{"formula": "calcium chlorite", "sg": "C2/m", "xc": "r2SCAN, of the electrons alone", "birefringence Δn": 0.350, "RI": 1.806}
{"formula": "NaGaSeS", "sg": "Ima2", "xc": "r2SCAN, of the electrons alone, at long wavelengths", "birefringence Δn": 0.310, "RI": 2.323}
{"formula": "RbSbTe₂", "sg": "R3̄m", "xc": "r2SCAN, of the electrons alone, at long wavelengths", "birefringence Δn": 1.362, "RI": 3.391}
{"formula": "KGaSe₂", "sg": "I4/mcm", "xc": "r2SCAN, of the electrons alone, at long wavelengths", "birefringence Δn": 0.332, "RI": 2.278}
{"formula": "Rb2SiP2", "sg": "Ibam", "xc": "r2SCAN, of the electrons alone, at long wavelengths", "birefringence Δn": 0.449, "RI": 2.232}
{"formula": "ordered In₀.₅Ga₀.₅I", "sg": "Amm2", "xc": "r2SCAN, of the electrons alone, at long wavelengths", "birefringence Δn": 0.150, "RI": 3.039}
{"formula": "DySCl", "sg": "Pmmn", "xc": "r2SCAN, of the electrons alone, at long wavelengths", "birefringence Δn": 0.338, "RI": 2.047}
{"formula": "ZnBe₂(BO₃)₂", "sg": "P1̄", "xc": "r2SCAN, of the electrons alone", "birefringence Δn": 0.058, "RI": 1.745}